DFT results

Within DFT (PBE), TaWSe2Te2 [P3m1, trigonal] (remark: doubtful: it includes the strain energy of another functional's geometry) is found to have a formation enthalpy of -0.36 eV per atom. Hf2VS6 [C2/m] (+3.6% biaxial strain in the (010) plane) was studied in PBE+D3(BJ), where its net magnetic moment μ equals 0.11 μ_B/atom. AgScO3 [P63cm, hexagonal] (at 2 GPa) was studied in DFT (PBE), where its mean atomic volume equals 12.4 Å³/atom. TaCoIr [Imma] was studied in DFT (PBEsol), where its formation enthalpy equals -0.33 eV per atom. Within PET-OMAD-S (machine-learned potential), ZnHgCdTe3 [P3m1, trigonal] is found to have a mean atomic volume of 32.3 Å³/atom. ZrSiGe2 [P3m1, trigonal] was studied in DFT (PBEsol), where its mean atomic volume equals 25.1 Å³/atom. As measured, GaCr2C (P63/mmc) has a band gap of 0 eV (Cr2AlC type, a metal, no gap). Within DFT (PBEsol), GaCr2C MAX phase [P63/mmc, hexagonal] is found to have a calculated bandgap energy of 0.00 eV. Cu2NiPt [C2/m, monoclinic] (under biaxial strain of +3% in the (010) plane) was studied in DFT (PBE), where its density of states at the Fermi energy equals 0.613 states/eV per atom, its average band velocity magnitude at EF equals 4.526 10⁵ m/s, its E_strain equals 21.55 meV atom⁻¹ and its average in-plane normal stress (+ tensile, − compressive) equals 8.671 GPa. When LaN (Fm-3m) is measured, the formation enthalpy is -302 kJ/mol, or -1.57 eV/atom (rock salt). Within PET-OMat-S (machine-learned potential), rock-salt LaN [Fm-3m, cubic] is found to have a formation enthalpy of -1.37 eV per atom. NiYSb [F-43m, cubic] was studied in DFT (PBE), where its calculated minimum direct band gap equals 1.276 eV. Within r²SCAN+D3(BJ), NbSc2SbO8 [Cm, monoclinic] is found to have a directionally averaged hole effective mass (harmonic mean) of 6.303 m_0. TiZrPb2O6 [P4/mcc, tetragonal] was studied in DFT (PBEsol) (remark: doubtful), where its electron effective mass equals 0.85 m_0. Within SevenNet-0 (machine-learned potential), Co2Ni2GeSi3 [Pm] is found to have a formation enthalpy of -0.48 eV per atom. Within DFT (PBEsol), Sn3SiO8 [Immm, orthorhombic] (under biaxial strain of +1.5% in the (001) plane) is found to have a mean atomic volume of 11.3 Å³/atom. Within DFT (r2SCAN), Mn3Li5Si2O10 [P1, triclinic] is found to have a net magnetic moment μ of 0.20 μ_B/atom. LaBa2AsO6 [Fm-3m, cubic] was studied in DFT (PBEsol), where its electron effective mass equals 0.53 m_0.